| Compound | Symmetry | Case | Method | Remark | Result |
|---|---|---|---|---|---|
| orthorhombic nickel monosilicide | Pnma | MnP-type, b < a < c, uniaxial tension along [010], all other stress components relaxed | r2SCAN | - | strain energy at 12.5% tensile strain 65.7 meV per atom; strain energy at 15% tensile strain 89.3 meV per atom; strain energy at 15.8% tensile strain 96.9 meV per atom; strain energy at 16.6% tensile strain 104.7 meV per atom; strain energy at 17.5% tensile strain 114.0 meV per atom; strain energy at 18.1% tensile strain 119.9 meV per atom |
| an O vacancy with added F near the interface of amorphous Al2O3 on bixbyite In2O3(001) | - | 0.0 Å into the bixbyite In2O3 from interface 1 | r2SCAN | one site in one model; not checked against measurements | binding energy (positive if bound) relative to interstitial F 7.2 Å into the bixbyite In2O3 (Fermi level at the VBM of bixbyite In2O3) 3.14 eV; binding energy (positive if bound) relative to interstitial F 7.2 Å into the bixbyite In2O3 (Fermi level at mid-gap of bixbyite In2O3) 4.25 eV; binding energy (positive if bound) relative to interstitial F 7.2 Å into the bixbyite In2O3 (Fermi level at the CBM of bixbyite In2O3) 3.88 eV |
| shorted FeCAP made of (111)-oriented Pca21 Hf0.5Zr0.5O2 and Ru(0001) electrodes | - | 6 cation planes thick, ordered alloy, at +1% biaxial strain, hcp Ru strained to fit the film, abrupt single-domain model, polarization counted from cubic fluorite | HSE06 band edges on the r²SCAN+rVV10 line-up | this method missed its lab check | electron injection barrier at the electrode from which the polarization points away 2.25 eV; electron barrier Φ_e at the interface with positive bound polarization charge 2.44 eV; hole Schottky barrier height with polarization pointing away from the interface 3.45 eV; φ_Bp at the interface where P points from the film into the electrode 3.26 eV |
| Ru(0001) with one hcp-bound O atom per four top-layer Ru atoms (2×2 periodicity) | - | surface Ru atom (bonded to 2 H and 9 Ru, and to Si of the adsorbate; 1.0 Å below the adsorbate-free surface's top heavy atom) beside reacted SiH3Cl (split into ClHSi (on O and Ru) and 2 × H (on Ru)), θ = 0.99 nm⁻² | RPBE ΔSCF on r²SCAN+rVV10 geometries | its lab check passed, but had no case like this; other products may be lower | Ru 3d5/2 binding energy (referenced to the Fermi level, calibrated to one measured line) 279.81 eV; Ru 3d5/2 CLS relative to the substrate component -0.19 eV |